First-principles data

* Mn2FePt4Ni4 (Immm): SevenNet-0 (machine-learned potential) (remark: doubtful: it relaxed to a cell whose proportions differ from the given one's by over 8%) K0 163 GPa
* Sc6Zn2Cd3Si (Amm2): MACE-MPA-0 (machine-learned potential) K0 64 GPa
* MoFeCo3 (P1): r2SCAN meta-GGA K0 200 GPa
* ZrGe2O6 (P-31m): SevenNet-0 (machine-learned potential) K0 201 GPa